Computed values

formula & symmetry & case & theory & remark & energy of the overall reaction per atom removed [eV] \\
\hline
clean hexagonal La$_2$O$_3$(0001) surface & - & reaction La* + 3 Hacac(g) → La vacancy holding 3 H + La(acac)3(g) at a top La atom (originally bonded to 6 O), 1.20 nm² cell & HSE06-D3(BJ)//r²SCAN+rVV10 & r2SCAN+rVV10 missed its lab check on which materials etch & -1.73 \\
MgCl$_2$(s) & R-3m & etch reaction MgCl2(s) + pyridine(g) → MgCl2(py)(g) (py = pyridine) & RPBE//r²SCAN+rVV10 & only r2SCAN+rVV10 has a lab check's verdict & 0.37 \\
CaO(s) & Fm-3m & etch reaction CaO(s) + 2 H(Me2amd)(g) → Ca(Me2amd)2(g) + H2O(g) (Me2amd = N,N'-dimethylacetamidinate) & r²SCAN+rVV10 & - & 2.08 \\
bulk CuCl2 & C2/m & etch reaction CuCl2(s) + H2(g) → CuHCl(g) + HCl(g) & HSE06-D3(BJ)//r²SCAN+rVV10 & only r2SCAN+rVV10 has a lab check's verdict & 3.22 \\
fluorinated bixbyite In2O3(111), with 3.4 F per nm² & - & reaction In* + 3 F* + 2 PMe3(g) → In vacancy + InF3(PMe3)2(g) at a top In atom (originally bonded to 3 O and 3 F), 1.78 nm² cell & HSE06-D3(BJ)//r²SCAN+rVV10 & not checked against measurements & 3.40 \\
ZrF$_4$(s) & C2/c & etch reaction ZrF4(s) + 3 HI(g) → ZrFI3(g) + 3 HF(g) & HSE06-D3(BJ)//r²SCAN+rVV10 & only r2SCAN+rVV10 has a lab check's verdict & 2.90 \\
chlorinated monoclinic HfO2(-111), with 9.2 Cl per nm² & - & reaction Hf* + 4 Cl* + Hacac(g) → Hf vacancy + HfCl3(acac)(g) + HCl(g) at a top Hf atom (originally bonded to 4 O and 3 Cl), 1.31 nm² cell & RPBE//r²SCAN+rVV10 & r2SCAN+rVV10 missed its lab check on which materials etch; includes the strain of a crowded layer; may include a rearrangement of the surface & -2.54 \\
bulk ZnCl2 & Pna21 & etch reaction ZnCl2(s) + 2 THF(g) → ZnCl2(THF)2(g) & r²SCAN+rVV10 & - & -0.11 \\
(01$\bar{1}$2) face of α-AlF$_3$ after addition of one AlF$_3$ formula unit & - & reaction Al* + 3 F* + Hacac(g) → AlF2(acac)(g) + HF(g) at the added Al atom (originally bonded to 5 F), 1.92 nm² cell & ωB97M-V//r²SCAN+rVV10 & r2SCAN+rVV10 missed its lab check on which materials etch & 2.10 \\
amorphous HfF4 & - & reaction Hf* + 4 F* + 2 Si(CH3)3(OCH3)(g) → Hf vacancy + HfF2(OCH3)2(g) + 2 SiF(CH3)3(g) at a top Hf atom (originally bonded to 6 F), 1.39 nm² cell & r²SCAN+rVV10 & this method missed its lab check on which materials etch; one site of one small amorphous model & 2.71 \\
CuI(s) & F-43m & etch reaction CuI(s) + CO(g) → CuI(CO)(g) & ωB97M-V//r²SCAN+rVV10 & only r2SCAN+rVV10 has a lab check's verdict & 1.03 \\
β-ZrF$_4$(100) plus one ZrF$_4$ formula unit & - & reaction Zr* + 4 F* + 3 Zn(C2H5)2(g) → ZrF(C2H5)3(g) + 3 ZnF(C2H5)(g) at the added Zr atom (originally bonded to 6 F), 1.54 nm² cell & rev-vdW-DF2//r²SCAN+rVV10 & r2SCAN+rVV10 missed its lab check on which materials etch & 4.99 \\
MgF2(110) & - & reaction Mg* + 2 F* + 2 Al(CH3)3(g) → Mg vacancy + Mg(CH3)2(g) + 2 AlF(CH3)2(g) at a top Mg atom (originally bonded to 5 F), 1.58 nm² cell & RPBE//r²SCAN+rVV10 & r2SCAN+rVV10 missed its lab check on which materials etch & 4.30 \\
NiCl$_2$(s) & R-3m & etch reaction NiCl2(s) + N2H4(g) → NiCl2(N2H4)(g) & HSE06-D3(BJ)//r²SCAN+rVV10 & only r2SCAN+rVV10 has a lab check's verdict & 1.26 \\
clean w-ZnO(10$\bar{1}$0) & - & reaction Zn* + 2 Htfac(g) → Zn vacancy holding 2 H + Zn(tfac)2(g) (tfac = trifluoroacetylacetonate) at a top Zn atom (originally bonded to 3 O), 1.34 nm² cell & RPBE//r²SCAN+rVV10 & r2SCAN+rVV10 missed its lab check on which materials etch & -0.95 \\
CoCl$_2$(s) & R-3m & etch reaction CoCl2(s) + DME(g) → CoCl2(DME)(g) (DME = 1,2-dimethoxyethane) & r²SCAN+rVV10 & - & 0.78 \\
amorphous Al2O3 with 7.2 F per nm² & - & reaction Al* + 3 F* + 2 SiH4(g) → Al vacancy + AlH2F(g) + 2 SiH3F(g) at a top Al atom (originally bonded to 2 O and 2 F), 1.11 nm² cell & r²SCAN+rVV10 & this method missed its lab check on which materials etch; one patch of a glass that a learned potential made; the surface is metastable, as it has a lower form & 4.48 \\
a-GaF$_3$ & - & reaction Ga* + 3 F* + Hacac(g) → Ga vacancy + GaF2(acac)(g) + HF(g) at a top Ga atom (originally bonded to 5 F), 1.39 nm² cell & ωB97M-V//r²SCAN+rVV10 & r2SCAN+rVV10 missed its lab check on which materials etch; one site of one small amorphous model & 1.87 \\
bulk LaF3 & P-3c1 & etch reaction LaF3(s) + H(Me2amd)(g) → LaF2(Me2amd)(g) + HF(g) (Me2amd = N,N'-dimethylacetamidinate) & RPBE//r²SCAN+rVV10 & only r2SCAN+rVV10 has a lab check's verdict & 2.93 \\
CaF$_2$(111) slab & - & reaction Ca* + 2 F* + CH4(g) → Ca vacancy + CaF(CH3)(g) + HF(g) at a top Ca atom (originally bonded to 7 F), 1.52 nm² cell & HSE06-D3(BJ)//r²SCAN+rVV10 & r2SCAN+rVV10 missed its lab check on which materials etch & 9.09 \\
YF$_3$(s) & Pnma & etch reaction YF3(s) + HI(g) → YF2I(g) + HF(g) & ωB97M-V//r²SCAN+rVV10 & only r2SCAN+rVV10 has a lab check's verdict & 4.83 \\
LiF(100) slab & - & reaction Li* + F* + NMe3(g) → Li vacancy + LiF(NMe3)(g) at a top Li atom (originally bonded to 5 F), 1.18 nm² cell & HSE06-D3(BJ)//r²SCAN+rVV10 & not checked against measurements & 3.32 \\
fluorinated β-Ga$_2$O$_3$ (010) surface with an F coverage of 11.6 nm⁻² & - & reaction Ga* + 3 F* + 2 H2(g) → Ga vacancy + GaH2F(g) + 2 HF(g) at a top Ga atom (originally bonded to 3 F and 2 O), 1.37 nm² cell & rev-vdW-DF2//r²SCAN+rVV10 & r2SCAN+rVV10 missed its lab check on which materials etch; the surface is metastable, as it has a lower form & 4.93 \\
ScF$_3$(s) & Pm-3m & etch reaction ScF3(s) + 2 Hacac(g) → ScF(acac)2(g) + 2 HF(g) & RPBE//r²SCAN+rVV10 & only r2SCAN+rVV10 has a lab check's verdict & 1.82 \\